Compound  Space group  Case  Functional  Lattice constant a [Å]  Lattice constant c [Å]  Mean distance from the doped site to its 6 nearest neighbours [Å]  Change in volume per atom [%]
Mo2Se3Te  P3m1  Fe on the Mo site (Fe(Mo)) (next to 3 Se and 3 Te), site fraction 1/8  rev-vdW-DF2  3.360  13.21  2.551  -0.464